First-principles data

derived from r2SCAN and from AFQMC on cohesion (with the RPA's size correction) predicts that cristobalite-type BPO₄ (I4̄) has a cohesive energy by AFQMC per volume of 0.564 eV/Å³.